Computed values

gas-phase DEA pathway of TiF3(NH2) with TiF3⁻ as the ionic fragment and NH2 as the neutral fragment
functional: r2SCAN-D4//ωB97X-D3(BJ)
remark: not checked against measurements
thermochemical threshold energy at 0 K: 2.80 eV

dissociative (e,2e) ionization of gas-phase ScCl2(NCO) to NCO⁺ and neutral ScCl2
functional: r2SCAN-D4//ωB97X-D3(BJ)
remark: not checked against measurements
thermochemical threshold energy at 0 K: 16.96 eV

gas-phase dissociative electron attachment e⁻ + SiMe2(iBu) → SiMe(iBu)⁻ + CH3
functional: PBE0-D3(BJ)//ωB97X-D3(BJ)
remark: not checked against measurements
thermochemical threshold energy at 0 K: 2.18 eV

the gas-phase dissociative ionization e⁻ + AlMe3(PH3) → AlMe2(PH3)⁺ + CH3 + 2 e⁻
functional: r2SCAN-D4//ωB97X-D3(BJ)
remark: not checked against measurements
thermochemical threshold energy at 0 K: 8.58 eV

Fe(CO)2 + Cl⁻ channel of DEA to gaseous FeCl(CO)2
functional: PBE0-D3(BJ)//ωB97X-D3(BJ)
remark: not checked against measurements; the double hybrid and the other functionals disagree; a ground state's spin is unsure
thermochemical threshold energy at 0 K: 0.71 eV

the gas-phase dissociative ionization e⁻ + MoCpF2 → MoF2⁺ + Cp + 2 e⁻
functional: ωB97M-V//ωB97X-D3(BJ)
remark: not checked against measurements; a ground state's spin is unsure
thermochemical threshold energy at 0 K: 12.24 eV

the gas-phase dissociative ionization e⁻ + AlCl2 → AlCl⁺ + Cl + 2 e⁻
functional: PBE0-D3(BJ)//ωB97X-D3(BJ)
remark: not checked against measurements
thermochemical threshold energy at 0 K: 12.24 eV

the gas-phase ion-pair formation e⁻ + Rh(CO)3(NO) → Rh(CO)2(NO)⁻ + CO⁺ + e⁻
functional: ωB97M-V//ωB97X-D3(BJ)
remark: not checked against measurements; the double hybrid and the other functionals disagree
thermochemical threshold energy at 0 K: 13.16 eV

reaction BF3(NH3)(g) + e⁻ → BF3⁺(g) + NH3(g) + 2e⁻
functional: B2GP-PLYP-D3(BJ)//ωB97X-D3(BJ)
remark: not checked against measurements
thermochemical threshold energy at 0 K: 16.27 eV

the gas-phase dissociative ionization e⁻ + C2F5COF → CF3CF2CO⁺ + F + 2 e⁻, parent molecule: pentafluoropropionyl fluoride
functional: B2GP-PLYP-D3(BJ)//ωB97X-D3(BJ)
remark: this method's mean absolute error is over its lab check's limit
thermochemical threshold energy at 0 K: 13.49 eV

the gas-phase dissociative electron attachment e⁻ + CoBr(CO)2 → Co(CO)2 + Br⁻
functional: r2SCAN-D4//ωB97X-D3(BJ)
remark: not checked against measurements; the double hybrid and the other functionals disagree
thermochemical threshold energy at 0 K: 0.05 eV

gas-phase dissociative ionization e⁻ + AlCl2(SMe) → AlCl2 + SMe⁺ + 2 e⁻
functional: CCSD(T)//ωB97X-D3(BJ)
remark: not checked against measurements
thermochemical threshold energy at 0 K: 13.03 eV

the gas-phase dissociative ionization e⁻ + Fe(CO)4(CNMe) → Fe(CO)4 + CNMe⁺ + 2 e⁻, CNMe: methyl isocyanide
functional: ωB97M-V//ωB97X-D3(BJ)
remark: the double hybrid and the other functionals disagree; a ground state's spin is unsure
thermochemical threshold energy at 0 K: 13.01 eV

ZrCl3 + rearranged OCH2CF3⁺ + 2e⁻ channel in the electron ionization of gas-phase ZrCl3(OCH2CF3)
functional: r2SCAN-D4//ωB97X-D3(BJ)
remark: not checked against measurements
thermochemical threshold energy at 0 K: 12.78 eV

F-loss channel forming TiF3(AsH3)⁻ in DEA to gaseous TiF4(AsH3)
functional: ωB97M-V//ωB97X-D3(BJ)
remark: not checked against measurements
thermochemical threshold energy at 0 K: 4.52 eV

reaction Fe(CO)5(g) + e⁻ → Fe(CO)4⁺(g) + CO(g) + 2e⁻
functional: r2SCAN-D4//ωB97X-D3(BJ)
remark: the double hybrid and the other functionals disagree; a ground state's spin is unsure
thermochemical threshold energy at 0 K: 9.61 eV

dissociative ionization of gaseous C2F4 into C2F3 + F⁺ + 2 e⁻ by electron impact, parent molecule: tetrafluoroethylene
functional: ωB97M-V//ωB97X-D3(BJ)
thermochemical threshold energy at 0 K: 22.93 eV

the gas-phase dissociative electron attachment e⁻ + ReI4 → ReI3 + I⁻
functional: PBE0-D3(BJ)//ωB97X-D3(BJ)
remark: not checked against measurements
thermochemical threshold energy at 0 K: -0.72 eV

the gas-phase dissociative electron attachment e⁻ + InMe(PH3) → InMe⁻ + PH3
functional: ωB97M-V//ωB97X-D3(BJ)
remark: not checked against measurements
thermochemical threshold energy at 0 K: 0.02 eV

gas-phase dissociative electron attachment e⁻ + MoO2MeCl → Mo(O)MeCl + O⁻
functional: PBE0-D3(BJ)//ωB97X-D3(BJ)
remark: not checked against measurements
thermochemical threshold energy at 0 K: 4.84 eV

reaction Ni(NH3)(g) + e⁻ → Ni⁺(g) + NH3(g) + 2e⁻
functional: PBE0-D3(BJ)//ωB97X-D3(BJ)
remark: not checked against measurements; a ground state's spin is unsure
thermochemical threshold energy at 0 K: 8.51 eV

dissociative ionization of gaseous RuH(PF3)2 into Ru(PF3)2 + H⁺ + 2 e⁻ by electron impact
functional: r2SCAN-D4//ωB97X-D3(BJ)
remark: not checked against measurements; a ground state's spin is unsure
thermochemical threshold energy at 0 K: 16.44 eV

gas-phase dissociative ionization e⁻ + Cu(dmap) → Cu⁺ + dmap + 2 e⁻, dmap: 1-dimethylamino-2-propoxo
functional: PBE0-D3(BJ)//ωB97X-D3(BJ)
remark: not checked against measurements
thermochemical threshold energy at 0 K: 10.77 eV

the gas-phase dissociative electron attachment e⁻ + GeMe3(iPr) → GeMe2(iPr)⁻ + CH3
functional: ωB97M-V//ωB97X-D3(BJ)
remark: not checked against measurements
thermochemical threshold energy at 0 K: 2.12 eV

gas-phase dissociative ionization e⁻ + Al(EtCp)Me → Al(EtCp) + CH3⁺ + 2 e⁻
functional: PBE0-D3(BJ)//ωB97X-D3(BJ)
remark: not checked against measurements
thermochemical threshold energy at 0 K: 11.13 eV

gas-phase dissociative ionization e⁻ + (CF3)2C=CH2 → CF3CCH2⁺ + CF3 + 2 e⁻, parent molecule: hexafluoroisobutene
functional: B2GP-PLYP-D3(BJ)//ωB97X-D3(BJ)
remark: this method's mean absolute error is over its lab check's limit
thermochemical threshold energy at 0 K: 13.71 eV

gas-phase dissociative electron attachment e⁻ + GeMeI2 → GeI2 + CH3⁻
functional: B2GP-PLYP-D3(BJ)//ωB97X-D3(BJ)
remark: not checked against measurements
thermochemical threshold energy at 0 K: 1.44 eV

the gas-phase dissociative electron attachment e⁻ + SiMe(OEt) → Si(OEt)⁻ + CH3
functional: r2SCAN-D4//ωB97X-D3(BJ)
remark: not checked against measurements
thermochemical threshold energy at 0 K: 2.29 eV

the gas-phase dissociative ionization e⁻ + SnF(NH2)2 → SnF(NH2)⁺ + NH2 + 2 e⁻
functional: ωB97M-V//ωB97X-D3(BJ)
remark: not checked against measurements
thermochemical threshold energy at 0 K: 10.18 eV

Cl⁻ + SnBr3⁺ ion-pair channel of gas-phase SnClBr3 under electron impact
functional: CCSD(T)//ωB97X-D3(BJ)
remark: not checked against measurements
thermochemical threshold energy at 0 K: 8.20 eV

gas-phase dissociative ionization e⁻ + SeMeCl → SeCl + CH3⁺ + 2 e⁻
functional: B2GP-PLYP-D3(BJ)//ωB97X-D3(BJ)
remark: not checked against measurements
thermochemical threshold energy at 0 K: 12.31 eV

dissociative electron ionisation of an isolated HfCl4(PH3) molecule into HfCl3(PH3)⁺, atomic chlorine and 2 outgoing electrons
functional: B2GP-PLYP-D3(BJ)//ωB97X-D3(BJ)
remark: not checked against measurements
thermochemical threshold energy at 0 K: 11.18 eV